DFT results

At the DFT-r2SCAN level, RuSi4P4 in P1 (remark: signs depend on the cell's orientation) shows a Pockels tensor component r22 (electronic part) of 0.45 pm/V, a Pockels tensor component r11 (electronic part) of 0.39 pm/V, a Pockels tensor component r32 (electronic part) of 0.08 pm/V, a Pockels tensor component r12 (electronic part) of 0.06 pm/V, a Pockels tensor component r33 (electronic part) of 0.17 pm/V and a Pockels tensor component r23 (electronic part) of 0.20 pm/V. According to DFT-r2SCAN, Y6Al2SiS14 in P3 (remark: signs depend on the cell's orientation) has a Pockels tensor component r33 (electronic part) of -0.68 pm/V, a Pockels tensor component r13 (electronic part) of 0.15 pm/V, a Pockels tensor component r51 (electronic part) of 0.15 pm/V, a Pockels tensor component r11 (electronic part) of -0.18 pm/V, a Pockels tensor component r22 (electronic part) of -0.09 pm/V and a Pockels tensor component r41 (electronic part) of 0.00 pm/V. At the r2SCAN and r2SCAN+rVV10 level, BaCaMgSb2 in Cmc2_1 (remark: signs depend on the cell's orientation) shows a Pockels tensor component r33 (electronic part) of 1.61 pm/V, a Pockels tensor component r51 (electronic part) of 0.61 pm/V, a Pockels tensor component r13 (electronic part) of 0.59 pm/V, a Pockels tensor component r42 (electronic part) of 0.18 pm/V and a Pockels tensor component r23 (electronic part) of 0.18 pm/V. At the r2SCAN and r2SCAN+rVV10 level, Cd4SeS3 in R3m (remark: signs depend on the cell's orientation) shows a Pockels tensor component r33 (electronic part) of -2.73 pm/V, a Pockels tensor component r22 (electronic part) of -1.79 pm/V, a Pockels tensor component r13 (electronic part) of 1.09 pm/V and a Pockels tensor component r51 (electronic part) of 1.10 pm/V. At the DFT-r2SCAN level, Zr6O11 in Pmm2 (remark: signs depend on the cell's orientation) shows a Pockels tensor component r51 (electronic part) of 2.64 pm/V, a Pockels tensor component r42 (electronic part) of -2.42 pm/V, a Pockels tensor component r23 (electronic part) of -1.75 pm/V, a Pockels tensor component r13 (electronic part) of 1.99 pm/V and a Pockels tensor component r33 (electronic part) of 0.16 pm/V. At the r2SCAN and r2SCAN+rVV10 level, BaAg2HfS4 in I222 (remark: signs depend on the cell's orientation) shows a Pockels tensor component r52 (electronic part) of -1.05 pm/V, a Pockels tensor component r41 (electronic part) of -1.07 pm/V and a Pockels tensor component r63 (electronic part) of -0.99 pm/V. According to DFT-r2SCAN, Fe2Se3S in Pm (remark: signs depend on the cell's orientation) has a Pockels tensor component r11 (electronic part) of 0.43 pm/V, a Pockels tensor component r21 (electronic part) of 0.16 pm/V, a Pockels tensor component r31 (electronic part) of 0.19 pm/V, a Pockels tensor component r13 (electronic part) of -0.13 pm/V, a Pockels tensor component r23 (electronic part) of -0.16 pm/V and a Pockels tensor component r62 (electronic part) of 0.12 pm/V. At the DFT-r2SCAN level, C4A3$ in I-4 (remark: signs depend on the cell's orientation) shows a Pockels tensor component r63 (electronic part) of 0.13 pm/V, a Pockels tensor component r41 (electronic part) of 0.13 pm/V, a Pockels tensor component r13 (electronic part) of -0.14 pm/V and a Pockels tensor component r51 (electronic part) of -0.14 pm/V.